one Na atom on defect-free freestanding single-layer 1T-SnS2, where it lands, in a periodic sheet of 48 atoms / r²SCAN+rVV10 (remark: the spin state depends on the k-mesh) / highest occupied level relative to vacuum on the atom side: -4.46 eV / E_LUMO vs. vacuum level on the side with the atom: -4.36 eV
single potassium adatom on suspended monolayer MoTe2 (1H polytype) without defects, where it lands, in a periodic sheet of 63 atoms / r²SCAN+rVV10 (remark: the spin state depends on the k-mesh) / highest occupied level relative to vacuum on the atom side: -2.99 eV / E_LUMO vs. vacuum level on the side with the atom: -2.85 eV
single Pd atom on free-standing 1L 1H-MoS2 with one S vacancy in the upper face at ε = +2% (biaxial tension), where it lands from above, in a periodic sheet of 80 atoms / HSE06+rVV10 on r²SCAN+rVV10 geometries / highest occupied level relative to vacuum on the atom side: -6.17 eV / E_LUMO vs. vacuum level on the side with the atom: -4.56 eV
single Re atom on freestanding 1H-MoS2 monolayer with one S vacancy in the top S layer, where it lands from above, in a periodic sheet of 80 atoms / HSE06+rVV10 on r²SCAN+rVV10 geometries / highest occupied level relative to vacuum on the atom side: -6.12 eV / E_LUMO vs. vacuum level on the side with the atom: -4.10 eV
one Au atom on free-standing pristine monolayer 1T-SnS2, where it lands, in a periodic sheet of 48 atoms / r²SCAN+rVV10 (remark: the spin state depends on the k-mesh) / highest occupied level relative to vacuum on the atom side: -5.46 eV / E_LUMO vs. vacuum level on the side with the atom: -5.25 eV
one Ag atom on suspended single-layer h-BN with a 21.8° tilt GB made of 5-7 rings, B-B bonded, where it lands from above, in a periodic sheet of 96 atoms / r²SCAN+rVV10 (remark: the cell has a second, opposite boundary) / highest occupied level relative to vacuum on the atom side: -4.35 eV / E_LUMO vs. vacuum level on the side with the atom: -3.43 eV
one Cr atom on free-standing monolayer 1H-MoSe2 with two neighbouring empty Se columns, where it lands, in a periodic sheet of 77 atoms / HSE06+rVV10 on r²SCAN+rVV10 geometries / highest occupied level relative to vacuum on the atom side: -5.34 eV / E_LUMO vs. vacuum level on the side with the atom: -4.60 eV
lone platinum (Pt) atom on free-standing monolayer h-BN with an isolated B vacancy, lattice stretched 4% in both in-plane directions, where it lands, in a periodic sheet of 71 atoms / HSE06+rVV10 on r²SCAN+rVV10 geometries / highest occupied level relative to vacuum on the atom side: -5.20 eV / E_LUMO vs. vacuum level on the side with the atom: -3.62 eV
single W atom on free-standing 1L 1H-MoS2 with one S vacancy in the upper face at ε = +6% (biaxial tension), where it lands from above, in a periodic sheet of 80 atoms / r²SCAN+rVV10 / highest occupied level relative to vacuum on the atom side: -5.65 eV / E_LUMO vs. vacuum level on the side with the atom: -5.29 eV
Li adatom on free-standing 1H-phase MoS2 monolayer under 4% biaxial tension with a top-face and a bottom-face S vacancy placed as close as possible, where it lands, in a periodic sheet of 79 atoms / r²SCAN+rVV10 / highest occupied level relative to vacuum on the atom side: -5.34 eV / E_LUMO vs. vacuum level on the side with the atom: -4.75 eV
one Co adatom on free-standing monolayer h-BN with a tetravacancy (one N and its three neighbours removed) whose 6 rim atoms each hold one H, where it lands, in a periodic sheet of 74 atoms / HSE06+rVV10 on r²SCAN+rVV10 geometries / highest occupied level relative to vacuum on the atom side: -4.04 eV / E_LUMO vs. vacuum level on the side with the atom: -2.09 eV
free-standing monolayer h-BN with a single B vacancy, at 6% biaxial tension, in a periodic sheet of 71 atoms / HSE06+rVV10 on r²SCAN+rVV10 geometries / E_HOMO vs. vacuum: -6.78 eV / energy of the lowest unoccupied state referenced to the vacuum level: -4.36 eV
Fe adatom on free-standing O-doped 1H-MoTe2 monolayer (one upper-face Te replaced by O), where it lands from above, in a periodic sheet of 63 atoms / r²SCAN+rVV10 / highest occupied level relative to vacuum on the atom side: -4.31 eV / E_LUMO vs. vacuum level on the side with the atom: -3.98 eV
one Ir atom on free-standing monolayer 1H-WSe2 with one W vacancy, where it lands from above, in a periodic sheet of 80 atoms / HSE06+rVV10 on r²SCAN+rVV10 geometries / highest occupied level relative to vacuum on the atom side: -5.08 eV / E_LUMO vs. vacuum level on the side with the atom: -4.26 eV
one Ni atom on defect-free freestanding single-layer InSe, where it lands, in a periodic sheet of 64 atoms / r²SCAN+rVV10 / highest occupied level relative to vacuum on the atom side: -5.54 eV / E_LUMO vs. vacuum level on the side with the atom: -4.23 eV
one Nb atom on free-standing monolayer 1H-MoS2 with a 21.8° tilt boundary of pentagons and heptagons, with S-S bonds, where it lands, in a periodic sheet of 120 atoms / r²SCAN+rVV10 (remark: the cell has a second, opposite boundary) / highest occupied level relative to vacuum on the atom side: -5.64 eV / E_LUMO vs. vacuum level on the side with the atom: -5.51 eV
free-standing monolayer 1H-MoTe2 with two Te vacancies, one in each face and as close as they can be, in a periodic sheet of 61 atoms / r²SCAN+rVV10 / E_HOMO vs. vacuum: -5.10 eV / energy of the lowest unoccupied state referenced to the vacuum level: -4.03 eV
one Li atom on free-standing monolayer 1H-WSe2 with a vacancy of one W and all its six Se neighbours, where it lands, in a periodic sheet of 74 atoms / r²SCAN+rVV10 / highest occupied level relative to vacuum on the atom side: -5.19 eV / E_LUMO vs. vacuum level on the side with the atom: -4.99 eV
one Zn atom on a free-standing trigonal-prismatic (1H) MoSe2 monolayer with two adjacent Se top-bottom pairs missing, where it lands, in a periodic sheet of 77 atoms / HSE06+rVV10 on r²SCAN+rVV10 geometries / highest occupied level relative to vacuum on the atom side: -5.52 eV / E_LUMO vs. vacuum level on the side with the atom: -4.53 eV
one Mg atom on free-standing monolayer 1H-WSe2 with a vacancy of one W and three of its Se neighbours (cut from the upper face), where it lands from above, in a periodic sheet of 77 atoms / HSE06+rVV10 on r²SCAN+rVV10 geometries / highest occupied level relative to vacuum on the atom side: -5.41 eV / E_LUMO vs. vacuum level on the side with the atom: -4.52 eV
one K atom on a free-standing trigonal-prismatic (1H) MoS2 monolayer with two adjacent S top-bottom pairs missing, where it lands, in a periodic sheet of 77 atoms / HSE06+rVV10 on r²SCAN+rVV10 geometries / highest occupied level relative to vacuum on the atom side: -5.26 eV / E_LUMO vs. vacuum level on the side with the atom: -4.07 eV
single Au atom on free-standing pristine h-BN monolayer, where it lands, in a periodic sheet of 72 atoms / HSE06+rVV10 on r²SCAN+rVV10 geometries / highest occupied level relative to vacuum on the atom side: -5.37 eV / E_LUMO vs. vacuum level on the side with the atom: -3.53 eV
one Bi atom on free-standing pristine monolayer 1H-WS2, where it lands, in a periodic sheet of 81 atoms / r²SCAN+rVV10 / highest occupied level relative to vacuum on the atom side: -5.29 eV / E_LUMO vs. vacuum level on the side with the atom: -3.94 eV
free-standing monolayer 1H-MoS2 with one S vacancy in the upper face, at 2% biaxial tension, in a periodic sheet of 80 atoms / HSE06+rVV10 on r²SCAN+rVV10 geometries / highest filled level relative to the vacuum (upper face): -6.25 eV / lowest empty level relative to the vacuum (upper face): -4.80 eV